- TaH(CH₃O)₄ + H₂ → TaH₂(CH₃O)₃ + CH₃OH protolysis transition state in the gas phase, reaction path with 2S+1 = 1: ωB97X-D3(BJ) length of the breaking Ta–O bond 2.16 Å, Mayer bond index of the breaking Ta···O bond 0.49, breaking H–H bond length 1.03 Å, H-H Mayer bond order (breaking bond) 0.40, length of the forming Ta–H bond 2.00 Å, MBO(Ta···H) for the bond being formed 0.54
- Cr at the coincidence interface of Ru(0001) with Ti-terminated TiN(111), one solute atom per 1.01 nm², matched at 16:13 surface cells, rotated by 13.9°, TiN strained by 0.3% and 0.3%: PBEsol (remark: not checked against measurements; an idealized interface, with no sites tried inside the TiN) E_seg,min (from a bulk Ru substitutional site, negative if bound) -0.08 eV
- OH-terminated SiO₂(101) (α-cristobalite, single silanols, 4.9 OH nm⁻²), etch step (*O)ZrF3 + HF(g) → *OH + ZrF4(g) (HF breaking the last Zr-O back bond; once the site has reacted with 2 HF; Zr in place of the reacting Si atom; the site also has a dative bond to *OH), simulation cell of 1.63 nm²: HSE06-D3(BJ)//r2SCAN+rVV10 calculated energy gap E_g of the thin slab with its surface states prior to the reaction 7.63 eV, pre-reaction highest occupied energy level of the slab with respect to vacuum -9.45 eV, E_LUMO (slab, before reaction, vs. vacuum) -1.83 eV, calculated thin-slab band gap including surface states after the reaction step and removal of any gaseous product 7.45 eV, slab HOMO energy vs. vacuum after reaction, with any gas-phase product removed -8.79 eV, slab LUMO energy vs. vacuum after reaction, with any gas-phase product removed -1.34 eV
- amorphous In-Zn oxide (In:Zn = 5:1), O atom (bonded to 3 In and 1 Zn; 3.72 Å from the defect) at interstitial H (charge -1; as a hydroxyl; nearest metals Zn at 2.4 Å, Zn at 2.4 Å, Zn at 2.5 Å, In at 2.5 Å and In at 3.1 Å): LAK on r2SCAN geometries (remark: such values missed their lab check; a learned potential made the glass; metals trap two of the electrons, and in HSE06 such forms are almost never as stable as charge +1; includes a lasting rearrangement of the glass) ¹⁷O quadrupole coupling C_Q (eQV_zz/h) 1.91 MHz
- In-vacancy defect near the interface of pseudomorphically strained In₀.₅Ga₀.₅As on InP(001), 2.2 Å inside the In₀.₅Ga₀.₅As layer from interface no. 1, 4-fold As coordination: HISS (remark: one site in one model; the defect moves or rebonds away from this site; the same calculation in HSE06 missed its lab check) ε(+3/+1) − E_VBM, In₀.₅Ga₀.₅As 0.07 eV
- o-hafnium(IV) oxide [Pca2₁], Zr_Hf–Ti_Hf center, charge +1, spin 1/2, about C1 symmetry, nucleus: O with 1 Ti at 1.88 Å, 1 Hf at 2.22 Å and 1 Zr at 2.51 Å, 2.3 Å from the atom with the most spin: PBEsol on HSE06 geometries (remark: a lower, rearranged state exists; the electron may be partly the host's own) isotropic part of the ¹⁷O hyperfine tensor -25.0 MHz, anisotropic part b of the ¹⁷O hyperfine interaction (A∥ = a_iso + 2b) -49.5 MHz, C_Q(¹⁷O) -4.64 MHz, integrated spin magnetization in the atom's Voronoi volume 0.326 electrons
- an adatom of Si on free-standing monolayer MoSi2N4: HSE06 (remark: such sites, shapes and spins missed their lab check) net spin magnetic moment (q = +1) 1 μ_B, net spin magnetic moment (q = 0) 2 μ_B, net spin magnetic moment (q = -1) 1 μ_B
- amorphous indium gallium oxide with an atomic In:Ga ratio of 1:1, O atom (bonded to 2 In and 1 Ga; to 1 In and 2 Ga without the defect; 1.95 Å from the defect) at an O vacancy (charge +2; the missing O was bonded to 4 In; nearest metals In at 2.1 Å, In at 2.2 Å, In at 2.2 Å, In at 2.2 Å and Ga at 3.4 Å): LAK on r2SCAN geometries (remark: such values missed their lab check; a learned potential made the glass) ¹⁷O quadrupole coupling C_Q (eQV_zz/h) 4.56 MHz
- In-Ga-Zn oxide (amorphous, 2:1:1 metal atomic ratio), Ga atom (neighbours O at 1.86, 1.91, 1.96 and 1.97 Å; H at 1.79 Å; nearest metal Zn at 2.88 Å; 1.7 Å from the defect) at an O vacancy holding two H (charge +2; as one H on metal and a hydroxyl; the missing O was bonded to 1 In, 2 Ga and 1 Zn; nearest metals Ga at 1.7 Å, Zn at 2.0 Å, In at 2.2 Å, Ga at 2.9 Å and In at 3.8 Å): LAK on r2SCAN geometries (remark: such values missed their lab check; a learned potential made the glass) gallium-71 quadrupolar coupling C_Q 28.2 MHz, asymmetry parameter of the nuclear quadrupole interaction 0.06
- zinc monoselenide [F-43m], (111)[11-2] shear loading, all other σ_ij = 0: r2SCAN frequency of the softest non-translational phonon mode in a small supercell under 49% shear strain (negative values denote imaginary modes) 1.23 THz
- polar orthorhombic (Pca21) HfO2 with Gd on 6.25% of the cation sites and compensating vacancies on 1.56% of the O sites, (111) film at -3% biaxial strain, one quasi-random Hf30Gd2O63 cell, uniform polarization reversal with oxygen crossing the cation planes, through Pbcm: LDA (remark: the same calculation in r2SCAN+rVV10 missed its lab check; real films switch at far lower fields) intrinsic coercive field for forward switching, from the steepest slope of the energy path 15.1 MV/cm, intrinsic coercive field for backward switching, from the steepest slope of the energy path 15.5 MV/cm
- H:GaP(001)-2×2, neutral Ge atom on Ga's site, 1 H atom per dimer, A_cell = 1.18 nm²: RPBE//r2SCAN+rVV10 (remark: r2SCAN+rVV10 missed its lab check) segregation energy from the tenth atomic layer to the second atomic layer (negative if favourable) -0.42 eV, segregation energy from the tenth atomic layer to the fourth atomic layer (negative if favourable) -0.16 eV, segregation energy from the tenth atomic layer to the sixth atomic layer (negative if favourable) -0.04 eV, segregation energy from the tenth atomic layer to the eighth atomic layer (negative if favourable) -0.06 eV
- 4H-carborundum [P6₃mc], defect pair of a C interstitial and a vanadium-for-Si substitution, 4H polytype, charge +3, Cs symmetry, local vibrational mode: the highest of 4, an asymmetric C-C-C stretch: HSE06 at r2SCAN's lattice vibrational frequency in the harmonic approximation 1420 1/cm
- a single Os adatom on Ir(111): RPBE (remark: the same calculation in r2SCAN+rVV10 missed its lab check on barriers; functionals disagree on its spin) hopping diffusion barrier E_hop along the lowest-barrier direction 0.479 eV
- hydroxylated β-Ga2O3(010), with 5.8 terminal OH and 5.8 bridging OH per nm², C atom (in C5H7O2; bonded to O and 2 C; one of 2 alike) of reacted acetylacetone (enol) (split into C5H7O2 (on Ga) and H (on O)), coverage 0.73 per nm²: HSE06 ΔSCF on r2SCAN+rVV10 geometries (remark: not checked against measurements; other products may be lower) carbon 1s core-level binding-energy shift relative to C bonded to O and 2 C in gaseous Hacac, C-O 1.25 Å, C-C 1.43 to 1.50 Å -0.69 eV
- gas-phase ion-pair formation e⁻ + LaPhCl2 → LaPhCl⁺ + Cl⁻ + e⁻: CCSD(T)//ωB97X-D3(BJ) (remark: not checked against measurements) thermochemical onset at 0 K 7.06 eV
- gas-phase ion-pair formation e⁻ + La(NH2)(OEt)2 → La(NH2)(OEt)⁺ + OEt⁻ + e⁻: PBE0-D3(BJ)//ωB97X-D3(BJ) (remark: not checked against measurements) thermochemical onset at 0 K 7.75 eV
- gas-phase silylation MgCp2 + SiH4 → Mg(SiH3)Cp + CpH: ωB97X-D3(BJ) ΔS_rxn at 298 K and 1 bar 51.7 J/(mol K), reaction zero-point energy change ΔE_ZPE 4.9 kJ mol⁻¹
- reaction Ni(tmeda)* → Ni(CH3N(CH2)CH2CH2N(CH3)CH3)* + H* on Al-terminated Ni2Al3(10-11), tmeda: tetramethylethylenediamine: RPBE//rev-vdW-DF2 E_TS − E_IS, with the adsorbed reactant as initial state 1.48 eV
- the aqueous conversion of [Ce(C2H4O7P2)(H2O)4]⁻ (roughly pentagonal bipyramidal, doublet, ligand bound by 3 phosphoryl O, protonated at alcohol O) to [Ce(C2H5O7P2)(OH)(H2O)3]⁻ (octahedral, doublet, ligand bound by 2 phosphoryl O, protonated at alcohol O and phosphoryl O), balanced by liquid water; ligand, in any protonation state: 1-hydroxyethane-1,1-diphosphonate: r2SCAN-D4/SMD//B3LYP-D4 with no outer waters (remark: not checked against measurements; Ce's f orbital was held fixed, which can move it by several kJ/mol) standard Gibbs energy difference (products − reactants) at 25 °C 9.1 kJ mol⁻¹
- bimolecular gas-phase abstraction step F + AlH(CH₃)₂ → AlH(CH₂)(CH₃) + HF: ωB97M-V//ωB97X-D3(BJ) Eckart tunnelling correction κ for the highest-energy TS at 100 °C 1, Eckart tunnelling correction κ for the highest-energy TS at 200 °C 1, Eckart tunnelling correction κ for the highest-energy TS at 300 °C 1, Eckart tunnelling correction κ for the highest-energy TS at 400 °C 1
- reaction Al(acac)Cl* → Al(acac)* + Cl* on Al/Cu-terminated η2-CuAl(001) (axes b < c < a), acac: acetylacetonate: optB88-vdW//rev-vdW-DF2 (remark: the same calculation in rev-vdW-DF2 missed its lab check) E_TS − E_IS, with the adsorbed reactant as initial state 0.62 eV
- the aqueous cleavage of the Ti-O bond of TiF3-OTi(OH)3 (a cluster model of TiO2) by H3PO4, 3 further explicit waters, etchant at 1 mol/L, a path on which the metal first binds the new group: ωB97M-V/SMD//B3LYP-D4 (remark: this method missed its lab check; the metal has fewer neighbors than in many solids, so may react far more easily than its film; the metal may hold too few waters; ωB97M-V's barriers on metals are below measured ones; forms with a further bridge, which can be much lower, were left out) ΔG‡ at 25 °C (maximum rise in G from the reactants or any prior minimum) 50.3 kJ mol⁻¹, log10(k_Eyring/s⁻¹) per bond at 25 °C with 1 mol/L etchant 4.0
- pristine Rh(111) slab, band of the in-plane vibration of H bonded to three Rh (the lower in wavenumber of 2 such; one mode per cell) at the reacting site before the step NMe2* + H* → HNMe2 (earlier: HNMe2 dissociates at a bond to H), in-plane cell area of 1.0 nm²: rev-vdW-DF2 (remark: not checked against measurements) infrared band strength per cell for out-of-plane polarisation 0.0 km/mol
- TiTaN₂ [I4₁/amd], Sb diffusion via vacancies, alloy with ordered site occupancy, diffusing atom at a N lattice site, forming a pair with a missing N atom: RPBE on r2SCAN geometries (remark: the same calculation in r2SCAN missed its lab check; diffusion in real samples may be far faster) diffusion activation energy at the equilibrium vacancy concentration, N₂ reference 3.25 eV
- (001) face of bare monoclinic ZrO₂, ordered monolayer of the phosphonic acid C10H6F17O3P (R-PO(OH)2 → RPO3H* + H*, R = 1H,1H,2H,2H-perfluorodecyl, H* on a surface anion), 3.73 × 10¹⁴ molecules/cm², 1 per cell: optB88-vdW on rev-vdW-DF2 geometries (remark: not checked against measurements; the surface may rebuild to a lower form) energy of reaction per attached molecule starting from the unfunctionalised substrate and the gas (negative if downhill) -4.61 eV
- C at the Si site near the SiO₂/polar 4H-SiC interfaces, model no. 3, Si-face (0001) 4H-SiC/a-SiO₂ interface 1, site 1.7 Å into the SiO₂, bonded to 4 O: HSE06 (remark: one site in one model; this method missed its lab check) Fermi contact term of the C-13 hyperfine interaction on the highest-spin-density atom, charge state -1 573.7 MHz
- aqueous conversion of [Sc(C3H2O4)2(H2O)2]⁻ (octahedral, singlet, ligand bound by 4 carboxyl O) to [Sc(C3H2O4)2(H2O)3]⁻ (pentagonal bipyramidal, singlet, ligand bound by 4 carboxyl O), balanced by liquid water; ligand, in any protonation state: malonate: PBE0-D3(BJ)/SMD//B3LYP-D4 with no outer waters (remark: not checked against measurements) standard Gibbs energy difference (products − reactants) at 25 °C 33.7 kJ mol⁻¹
- perovskite SrZrO₃ with 1 Mg and 2 Nb both substituting for Zr per 8 formula units, minimum-energy configuration among those examined, no residual stress, sp. gr. P-1: r2SCAN+rVV10 (remark: not checked against measurements) ECoN(Mg) 5.9, maximum displacement d_max of Mg from its ideal site 0.00 Å, mean bond distance around Nb 1.991 Å, shortest Nb–X bond (X = any bonded atom) 1.955 Å, ECoN(Nb) 6, maximum displacement d_max of Nb from its ideal site 0.00 Å
- diamond-cubic Ge [Fd-3m], interstitial Zn, at the measured lattice, charge +1, spin 1/2, about Td symmetry, nucleus: Ge with 4 Ge at 2.44 to 2.45 Å, 8.5 Å from the atom with the most spin, mean of 12 alike: PBEsol on HSE06 geometries (remark: probably depends on the cell's size) integrated spin magnetization in the atom's Voronoi volume 0.004 electrons
- product-side complex of the gas-phase protolysis IrF₆ + CH₃C(O)OH = Ir(CH₃C(O)O)F₅ + HF, quartet spin state: PW6B95-D3(BJ)//ωB97X-D3(BJ) (remark: not checked against measurements; strong spin-orbit coupling is left out) ΔH_298 with respect to the isolated reactants -5.3 kJ mol⁻¹
- gaseous ScCp2Br, name: bromobis(cyclopentadienyl)scandium: ωB97M-V//ωB97X-D3(BJ) contribution of carbon 2p atomic orbitals to the molecular orbital that loses an electron on vertical ionization 62 %, contribution of bromine 4p atomic orbitals to the molecular orbital that loses an electron on vertical ionization 34 %, RMS radius of the orbital vacated by vertical ionization 2.7 Å